In2AlAs2Sb (I-4m2), at 1.5 GPa / r2SCAN / min. optical phonon freq. at Γ (imag. as negative): 41.98 cm-1 / mean κ_lat (T = 300 K): 11.11 W/m·K / phonon thermal conductivity κ_ph in the plane normal to c at 300 K: 13.00 W/m·K / direction-averaged lattice contribution to the thermal conductivity at 300 K with every element isotopically pure: 11.14 W/m·K
ZrRuAl2 (F-43m, no. 216) / PBEsol / cell volume per atom: 15.7 Å³/atom
Rb2AsBr5 (I4mm, no. 107) / SCAN+rVV10 / hole effective mass (harmonic mean over directions): 1.806 m_0
YScAl2N4 (P2/m, no. 10) / mBEEF / cell volume per atom: 10.6 Å³/atom
Pb3Hf2SnO9 (P3m1, no. 156) / PBEsol / min. optical phonon freq. at Γ (imag. as negative): 15.89 cm-1 / mean high-frequency relative permittivity: 5.873 / orientationally averaged refractive index in the long-wavelength limit: 2.424 / birefringence Δn (n_e − n_o): -0.037
B3PAsSb (Imm2, no. 44), 9 GPa / B1WC / calculated energy band gap: 1.28 eV
Sr2In2PAs (P-6m2, no. 187) / HSE06 / electronic DOS in a window of about ±0.2 eV centered on the Fermi energy: 0.542 states/eV per atom
Sn2ZrS3Se3 (P3m1, no. 156), 2 GPa / r2SCAN+D3(BJ) (remark: without LO-TO splitting) / ω_max(Γ): 348 cm-1
CaInSe2 (P4/mmm, no. 123) / HSE06 / electronic DOS in a window of about ±0.2 eV centered on the Fermi energy: 0.231 states/eV per atom / average band velocity magnitude at E_F: 9.254 10⁵ m/s
KTlCu2BrCl3 (P1, no. 1) / r2SCAN / m_e*: 5.40 m_0
ZrHf2SSe5 (P3m1, no. 156) / TM / m_e*: 0.51 m_0
Bi3SbSe2Te4 (R3m, no. 160) / SevenNet-l3i5+D3(BJ) (machine-learned potential) (remark: without LO-TO splitting) / ω_max(Γ): 170 cm-1
NbTi2RuN4 (P3m1) / PET-MAD-S 1.6 (machine-learned potential) / enthalpy of formation: -1.12 eV/atom
PtAu2Cu (Cmmm, no. 65) / HISS (remark: without LO-TO splitting) / ω_max(Γ): 195 cm-1
Na2LaBiTeS3 (Pm, no. 6) / LDA / calculated energy band gap: 1.70 eV
Z-phase TaCrN (P4/nmm) / LDA / calculated energy band gap: 0.00 eV
AlBAs2 (P-4m2), on the lattice of AlBP2 / r2SCAN / m_e*: 0.40 m_0
CaZnSi2N4 (I-4) / G0W0+BSE / n(589 nm) with excitonic effects: 2.234
Ta4Mo (R-3m, no. 166) / r2SCAN+rVV10 / cell volume per atom: 17.4 Å³/atom
AuPd2 (I4/mmm, no. 139) / LDA / cell volume per atom: 15.1 Å³/atom
B6SbP5 (P31m) / r2SCAN+D3(BJ) / enthalpy of formation: -0.31 eV/atom
CaPbTi2O6 (Pmm2, no. 25) / LDA (remark: doubtful) / m_e*: 0.88 m_0
ZrPSe (Immm) / r2SCAN (remark: without LO-TO splitting) / ω_max(Γ): 356 cm-1
LaMg6Al2 (P4/mmm) / PET-MAD-S 1.6 (machine-learned potential) / isotropic shear modulus μ (Hill approximation): 23.91 GPa / VRH-averaged elastic modulus E: 61.64 GPa / C11: 66.60 GPa / C12: 43.09 GPa / C13: 38.08 GPa / C33: 66.78 GPa
In2GaAs3 (Imm2, no. 44) / r2SCAN / enthalpy of formation: -0.40 eV/atom
GeSi11C2 (R3m, no. 160), [0001] axis strained uniaxially by -0.8% / r2SCAN / cell volume per atom: 17.4 Å³/atom
BaNiSO (Cmcm, no. 63) / EV93 / electronic DOS in a window of about ±0.4 eV centered on the Fermi energy: 0.678 states/eV per atom
BaSe2S (P-42_1m, no. 113), [100] axis strained uniaxially by -1% / PBEsol / min. optical phonon freq. at Γ (imag. as negative): 63.42 cm-1
Cs3Nb2BiO9 (P-3m1) / LAK (remark: doubtful: it includes the strain energy of another functional's geometry) / enthalpy of formation: -2.00 eV/atom
La2VNiO6 (R-3) / PBEsol+SOC (remark: not the ground state) / electronic DOS in a window of about ±0.2 eV centered on the Fermi energy: 0.565 states/eV per atom / largest local magnetic moment (spin contribution): 1.358 μ_B / maximum on-site orbital magnetic moment (absolute value): 0.120 μ_B
V5RhAl2 (P-4m2, no. 115) / HSE06 (remark: doubtful: it includes the strain energy of another functional's geometry) / enthalpy of formation: -0.44 eV/atom
In3AlAs4 (Pm, no. 6), constrained to the In3AlSb4 lattice / PBEsol (remark: without LO-TO splitting) / ω_max(Γ): 247 cm-1